r2SCAN meta-GGA gives LaNi2Al3 (P6/mmm) an E_f of -0.59 eV per atom.
r2SCAN meta-GGA predicts that Co2BeSi (P4/mmm) has an E_f of -0.45 eV per atom.
r2SCAN meta-GGA gives Pb16CuZr12Ti3O48 (P1) an E_f of -2.54 eV per atom.
r2SCAN meta-GGA predicts that Sc6ZnTe2 (P-62m) has an E_f of -0.70 eV per atom.
r2SCAN meta-GGA predicts that ZnGa (Cmcm) has an E_f of 0.05 eV per atom.
r2SCAN meta-GGA gives Pd2AgH2 (I4/mmm) an E_f of -0.07 eV per atom.
r2SCAN+rVV10 gives MgTi3N4 (I4/mmm) an E_f of -1.84 eV per atom.
r2SCAN meta-GGA gives Mn13Fe3 (Amm2) an E_f of 0.04 eV per atom.